the study of a defect in DD-RSH-CAM (with r²SCAN's lattice and size correction) gives a carbon vacancy defect in Li₄C₃ (C2/m, #12) a separation of the deepest V_C level from E_V or E_C, whichever is closer (DD-RSH-CAM) of 0.88 eV.